When Na2PdNiO4 (P2/m) (spins up-up-down) is calculated with DFT (LDA), the density of states within about 0.4 eV of the Fermi level is 0.431 states/eV per atom, the spin polarisation near the Fermi level is 10.20 %, the largest spin moment on one atom is 1.369 μB and the energy relative to the parallel start is 14.36 meV per Ni atom.
When Ir<sub>2</sub>Ga<sub>5</sub> (C2/c) is calculated with DFT-PBEsol, the density of states within about 0.4 eV of the Fermi level is 0.196 states/eV per atom.
When Ni<sub>2</sub>Pd<sub>2</sub>GeSi (P4/mmm) is calculated with DFT-PBEsol, the density of states within about 0.4 eV of the Fermi level is 0.466 states/eV per atom.
We ran TM on Ge<sub>3</sub>Sn<sub>4</sub> (R3c) and found that its density of states within about 0.4 eV of the Fermi level is 0.437 states/eV per atom.
When Co<sub>2</sub>NiIr<sub>2</sub>Al<sub>5</sub> (P1) (Cm ordered phase) is calculated with HSEsol, the density of states within about 0.4 eV of the Fermi level is 0.223 states/eV per atom, the spin polarisation near the Fermi level is 21.52 % and the largest spin moment on one atom is 1.385 μB.
We ran DFT-HSE06 on Pt<sub>10</sub>AlGaAs<sub>2</sub> (I4/mmm) and found that its density of states within about 0.4 eV of the Fermi level is 0.122 states/eV per atom, its shear modulus (Hill average) is 78.19 GPa, its Young's modulus (Hill average) is 210.3 GPa, its elastic constant C11 is 368.0 GPa, its elastic constant C12 is 132.7 GPa and its elastic constant C13 is 181.2 GPa.
We ran DFT-r2SCAN on V<sub>2</sub>CrIr<sub>9</sub> (P4/mmm) (remark: doubtful: two programs disagree under PBEsol) and found that its density of states within about 0.4 eV of the Fermi level is 0.654 states/eV per atom and its largest spin moment on one atom is 2.515 μB.
When TiVCr<sub>2</sub>N<sub>4</sub> (Pmmm) is calculated with DFT-PBEsol (remark: doubtful: it relaxed to a cell whose proportions differ from the given one's by over 8%), the density of states within about 0.4 eV of the Fermi level is 0.581 states/eV per atom, the spin polarisation near the Fermi level is 4.13 % and the largest spin moment on one atom is 2.234 μB.
When Nb<sub>2</sub>Ni (Fmmm) (Fmm2 ordered phase) is calculated with r2SCAN+rVV10, the density of states within about 0.4 eV of the Fermi level is 0.823 states/eV per atom and the energy relative to the Fmmm order is 0.000 meV/atom.
When CrRhPtPd (P4mm) (-3% biaxial strain in the (100) plane) is calculated with DFT-PBEsol, the density of states within about 0.4 eV of the Fermi level is 0.965 states/eV per atom, the largest spin moment on one atom is 1.145 μB, the energy relative to the unstrained cell is 41.72 meV/atom and the mean in-plane stress, positive in tension is -17.31 GPa.
We ran DFT-PBEsol on HfV<sub>8</sub>Mo<sub>2</sub>W (P3m1) and found that its density of states within about 0.4 eV of the Fermi level is 0.791 states/eV per atom.
When CsTlTcFCl5 (P42mc) is calculated with HISS (remark: doubtful: the cells may be in different spin or electronic states, so their differences needn't come from the stated change), the density of states within about 0.4 eV of the Fermi level is 0.305 states/eV per atom.
We ran DFT (LDA) on CoRu5Sn6 (C2/m) (+2.4% biaxial strain in the (001) plane, other dimensions held) and found that its density of states within about 0.4 eV of the Fermi level is 1.217 states/eV per atom, its spin polarisation near the Fermi level is -20.02 % and its largest spin moment on one atom is 1.030 μB.
We ran DFT-HSE06 on FePdCu<sub>2</sub> (I-4m2) (magnetic ordering: 120° spiral) and found that its density of states within about 0.4 eV of the Fermi level is 0.275 states/eV per atom, its largest spin moment on one atom is 3.468 μB and its energy relative to the parallel start is 110.4 meV per Fe atom.
We ran DFT-PBEsol on TaCu<sub>3</sub> (Pmmn) and found that its density of states within about 0.4 eV of the Fermi level is 0.348 states/eV per atom, its shear modulus (Hill average) is 67.05 GPa, its Young's modulus (Hill average) is 180.3 GPa, its highest zone-centre vibration of the computed cell is 246.9 cm⁻¹, its Poisson's ratio (Hill average) is 0.344 and its longitudinal speed of sound in a polycrystal is 4.857 km/s.
We ran r2SCAN+rVV10 on Ta<sub>3</sub>MoSe<sub>8</sub> (Imm2) and found that its density of states within about 0.4 eV of the Fermi level is 0.557 states/eV per atom.
We ran DFT-PBEsol on Cd<sub>4</sub>MnPd<sub>5</sub> (P4/mmm) (in the ferromagnetic phase) and found that its density of states within about 0.4 eV of the Fermi level is 0.329 states/eV per atom, its spin polarisation near the Fermi level is -10.18 % and its largest spin moment on one atom is 3.873 μB.
When TiTa2RhAl8 (Pmm2) is calculated with TASK, the density of states within about 0.4 eV of the Fermi level is 0.395 states/eV per atom.
When Ta<sub>2</sub>Nb<sub>2</sub>MoP<sub>5</sub> (P-6m2) (20% unlike-species pairs, P-6m2 ordering) is calculated with DFT-r2SCAN, the density of states within about 0.4 eV of the Fermi level is 0.285 states/eV per atom and the energy relative to the P-6m2 order with 13% unlike pairs is -3.576 meV/atom.
We ran DFT-PBEsol on HfFe2Al (Fm-3m) and found that its density of states within about 0.4 eV of the Fermi level is 1.031 states/eV per atom, its spin polarisation near the Fermi level is -45.47 % and its largest spin moment on one atom is 0.480 μB.
When 4H-NbSe2 (P-6m2) is calculated with rev-vdW-DF2, the density of states within about 0.4 eV of the Fermi level is 0.735 states/eV per atom.
When TiCr<sub>2</sub>NbO<sub>8</sub> (C222) (lattice parameters set to TiV<sub>2</sub>NbO<sub>8</sub> values) is calculated with AM05, the density of states within about 0.4 eV of the Fermi level is 0.294 states/eV per atom, the spin polarisation near the Fermi level is 98.70 % and the largest spin moment on one atom is 2.364 μB.
When RuCoNi<sub>2</sub>Si<sub>8</sub> (R-3m) is calculated with DFT-r2SCAN, the density of states within about 0.4 eV of the Fermi level is 0.247 states/eV per atom.
When MgPd<sub>4</sub>O<sub>8</sub> (R-3m) is calculated with r2SCAN+rVV10 (remark: doubtful: the cells may differ in a second way, such as a distortion that only some of them made, so their differences needn't come from the stated change), the density of states within about 0.4 eV of the Fermi level is 0.620 states/eV per atom.